Calculated properties

Formula	Symmetry	System	Method	Remark	Surface energy per unit area [J m⁻²]
NpPd$_{2}$Ge$_{2}$	I4/mmm, tetragonal	(100) surface, film thickness 6.2 Å	PET-OMat-S (machine-learned potential)	-	1.18
Sc$_{4}$TiO$_{4}$Se$_{4}$	C2/m, monoclinic	(100) surface, film thickness 13.1 Å	HSE12s	doubtful: it includes the strain energy of another functional's geometry	0.94
Co2AuCuSn4	P-3m1	(10-10) surface, 10.5 Å film	r²SCAN	-	1.09
TiCu$_{3}$Al$_{2}$	P6$_{3}$/mmc, hexagonal	(10$\bar{1}$0) surface, film thickness 10.6 Å	r²SCAN	-	1.98